DFT results

Ga2O3 (amorphous), O atom (bonded to 3 Ga; 3.21 Å from the defect) at an O vacancy (charge +2; the missing O was bonded to 3 Ga; nearest metals Ga at 2.1 Å, Ga at 2.2 Å, Ga at 3.0 Å, Ga at 3.1 Å and Ga at 3.3 Å) / HSE06 on r2SCAN geometries (remark: such values missed their lab check; a learned potential made the glass) / quadrupole coupling C_Q of ¹⁷O: 6.07 MHz
low-cristobalite SiO2 (101) facet terminated by single silanols at 4.9/nm², O atom (in C2H7O3Si; bonded to 2 O) of the adsorbed product of the step O-SiHMe2* + O3 → O-SiMe2(OOOH)* (earlier: SiH2Me2 binds at O-H and loses H as H2), adsorbate coverage of 0.61 per nm² / r2SCAN ΔSCF on r2SCAN+rVV10 geometries (remark: its lab check passed, but had no case like this; the product may have lower forms; less sure, as electrons probably drifted into a level that the hole pulls down) / core-level O 1s binding energy (from the vacuum level of the adsorbate-free surface, calibrated to one measured line): 540.70 eV / core-level O 1s binding-energy shift (relative to the substrate's own line): 2.72 eV / final-state (screening) part of the O 1s shift (relative to the substrate's own line): -0.21 eV
zinc-blende GaP (F-43m), interstitial P, net spin 0 μB at charge +1 and 1 μB at charge 0, in a metastable form at charge 0 / DD-r2SCAN / transition level above valence band (+1/0): 1.64 eV / transition level below conduction band (+1/0): 0.71 eV
platinum (Pt) (Fm-3m, No. 225), Ge substituting for Pt at an intrinsic stacking fault (ISF) on (111) / r2SCAN (remark: not checked against measurements) / segregation energy (on the site nearest the fault plane, negative if bound): -0.052 eV
hydroxylated (0001)-oriented α-Al2O3 slab with 5.1 singly coordinated and 5.1 bridging OH groups per nm², Cl atom (in ClH2Si; bonded to Si; accepting an H bond from O) of reacted SiH2Cl2 (split into ClH3OSi (with OH from the slab, with no bond to the surface) and Cl (on Al)), adsorbate coverage of 0.73 per nm² / PBEsol ΔSCF on r2SCAN+rVV10 geometries (remark: not checked against measurements; other products may be lower) / core-level Cl 2p3/2 binding-energy shift (relative to Cl bonded to Si in gaseous SiH2Cl2): -1.25 eV
a 2-atom Sn cluster on θ-TaN(0001), with a full layer of NH in the places of the next N, unreacted with the surface / r2SCAN+rVV10 (remark: this method missed its lab check; the program warned about an electronic state; the slab's magnetism may be an artefact; an idealized termination) / energy of the heaped or upright form less the flat-lying form: 0.50 eV
isolated Al adatom on Ir(110) / transition-state theory on r2SCAN+rVV10 with PBEsol's prefactor (remark: this method missed its lab check on barriers; the program warned about an electronic state; the slab's magnetism may be an artefact) / rate per path of hopping in the second easiest direction (25 °C): 1.1e-10 s⁻¹ / rate per path of hopping in the second easiest direction (100 °C): 3.7e-06 s⁻¹ / rate per path of hopping in the second easiest direction (250 °C): 0.55 s⁻¹ / rate per path of hopping in the second easiest direction (400 °C): 410 s⁻¹
monoclinic HfO2 (P21/c), F on O's site next to Nb on Hf's site, in its lowest form at each charge / HSE06 (remark: the supercell may bias an open shell's anisotropy; not checked against measurements) / transition level above the valence band top at a hydrostatic volume change of -1.5% (+1/0): 4.157 eV / transition level above the valence band top at a hydrostatic volume change of +1.5% (+1/0): 4.034 eV / transition level above the valence band top at -2% biaxial strain in the (001) plane (+1/0): 4.204 eV / transition level above the valence band top at +2% biaxial strain in the (001) plane (+1/0): 4.005 eV / transition level above the valence band top at -1% strain under uniaxial stress along [100] (+1/0): 4.136 eV / transition level above the valence band top at +1% strain under uniaxial stress along [100] (+1/0): 4.037 eV
hydroxylated w-ZnO(0001) with a bridging OH coverage of 5.6 nm⁻², surface Zn atom (bonded to 3 O, and to N of the adsorbate; 1.2 Å below the adsorbate-free surface's top heavy atom) beside the adsorbed product of the step O-SnMe(NMe2)2* + H2O → O-SnMe(NMe2)(OH)* + HNMe2 (earlier: SnMe(NMe2)3 binds at O-H and loses NMe2 as HNMe2), adsorbate coverage of 0.92 per nm² / PBEsol ΔSCF on r2SCAN+rVV10 geometries (remark: its lab check passed, but had no case like this; the slab has an unscreened polarization field; the slab's own field lowers the top's lines by roughly 0.2 eV against the substrate's; its calibration, in a metal, may not carry over; the product may have lower forms) / core-level Zn 2p3/2 binding energy (from the vacuum level of the adsorbate-free surface, calibrated to one measured line): 1024.28 eV
baddeleyite (zirconium dioxide), Cl_O defect, charge +3, on the O site with 3 Zr at 2.05 to 2.16 Å, atom: Cl with 2 O at 1.80 to 2.10 Å and 5 Zr at 2.50 to 3.30 Å, part of the defect / HSE06 ΔSCF on r2SCAN geometries (remark: such values missed their lab check, which had only other elements; metastable, as the same atoms form a lower defect) / core-level Cl 2p binding-energy shift (relative to Cl on O's site at charge +1): 2.50 eV
clean (100) face of germanium with p(2×2)-ordered buckled dimers, band of the antisymmetric C-H stretch of CH2 bonded to C and N (the lower in wavenumber of 2 such; one mode per cell) at the reacting site after the step Hf(NEtMe)4 → Hf(NEtMe)3* + NEtMe*, in-plane cell area of 1.3 nm² / r2SCAN+rVV10 (remark: the product may have lower forms) / mean length of the stretching bonds: 1.102 Å / Cartesian force constant between the bond's two atoms (along the bond): 27.1 eV/Å²
MoS2 (2H, freestanding monolayer, 4% biaxial tension) with F in place of one S atom / dielectric-dependent range-separated hybrid r2SCAN (remark: such values missed their lab check) / transition level above valence band (+1/0): 0.77 eV / transition level below conduction band (+1/0): 0.99 eV / transition level relative to the vacuum level (+1/0): -5.60 eV